DFT results

loss of one H atom from adsorbed CHCHCHCC to the Mo(111) surface, leaving CCHCHCC* and H* by rev-vdW-DF2 (remark: this method missed its lab check) → activation barrier relative to the adsorbed reactant 0.69 eV
O–P bond cleavage in adsorbed PO on Ru(10-15), leaving O* and P* by r2SCAN+rVV10//rev-vdW-DF2 (remark: the same calculation in rev-vdW-DF2 missed its lab check) → activation barrier relative to the adsorbed reactant 0.62 eV
reaction RhO(cod)* → Rh(cod)* + O* on Rh(111), cod: 1,5-cyclooctadiene by r2SCAN+rVV10//rev-vdW-DF2 (remark: the same calculation in rev-vdW-DF2 missed its lab check; the slab's lower magnetic state isn't used) → activation barrier relative to the adsorbed reactant 0.11 eV